First-principles data

Crystal, System, Theory, Remark, Result
amorphous Si3N4 with 4.3 NH2 and 4.3 NH per nm², "etch step (*N)2SiF2 + HF(g) + HF(g) → (*N)SiF3 + *NH + HF(g) (HF breaking the Si-N back bond, with a second HF as the proton's relay; once the site has reacted with 1 HF), at the Si that starts bonded to F at 1.59, F at 1.60, N at 1.71 and N at 1.73 Å, whose 1.71 Å bond breaks, 1.16 nm² cell", r²SCAN+rVV10, "not checked against measurements; a better way to the gas may need less; its edge-sharing tetrahedra may be unusually reactive; one patch of a glass that a learned potential made; one site of one small amorphous model; the surface is metastable, as it has a lower form", E_des of the gaseous product 0.52 eV
α-cristobalite SiO2(101) with 4.9 single silanols per nm², "reaction O-Sb(OEt)2* + Te(SiMe3)2 → O-Sb(OEt)(Te(SiMe3))* + SiMe3(OEt) (ligand swap with a co-reactant; following O-H* + Sb(OEt)3 → O-Sb(OEt)2* + EtOH; the grafted Sb is bonded to one O of the surface), 1.63 nm² cell", HSE06-D3(BJ)//r²SCAN+rVV10, not checked against measurements; includes a rearrangement after desorption, desorption energy of the volatile product -0.12 eV